Simulation summary

Crystal, Functional, Remark, Result
gas-phase reaction [Zn(NMe2)2]2 → 2 Zn(NMe2)2, ωB97M-V//PBE0-D3(BJ), not checked against measurements, dissociation enthalpy ΔH at 298 K 153.2 kJ mol⁻¹; ΔG_r at 298 K and 1 bar 97 kJ mol⁻¹; ΔG_r at 500 K and 1 bar 59 kJ mol⁻¹; ΔG_r at 700 K and 1 bar 22 kJ mol⁻¹
gas-phase reaction [Ta(NH2)5]2 → 2 Ta(NH2)5, ωB97M(2)//PBE0-D3(BJ), not checked against measurements, dissociation enthalpy ΔH at 298 K 146.7 kJ mol⁻¹